DFT results

formula; space group; case; functional; remark; isotropic ⁶⁷Zn hyperfine coupling a [MHz]; axial ⁶⁷Zn hyperfine coupling b (A∥ = a + 2b) [MHz]
ZnGaInO4; P2/m; Zn-Zn pair (Zn_Ga–Zn_Ga), Ga and Zn ordered in rows, charge 0, spin 1, about C2h symmetry, nucleus: Zn with 4 O at 1.93 to 2.01 Å, part of the defect, 2.01 Å from the atom with the most spin, mean of 2 alike; r2SCAN on HSE06 geometries; the isotropic part lacks core polarization; -20.9; 3.44
wurtzite ZnO; -; Zn vacancy defect, charge 0, spin 1, about Cs symmetry, nucleus: Zn with 4 O at 1.93 to 2.01 Å, 2.01 Å from the atom with the most spin, mean of 2 alike; DD-PBE0 on HSE06 geometries; the isotropic part lacks core polarization; -9.10; 1.13